Calculated properties

At the r2SCAN shifted to the HSE06 gap level, KCuAlF6 (Pnma) shows a long-wavelength index of refraction of 1.41, a high-frequency relative permittivity of 1.99, an index of refraction at 589 nm of 1.42, a zero-frequency electronic birefringence Δn(0) of 0.032, a birefringence at 589 nm of 0.035 and an Abbe coefficient of 89.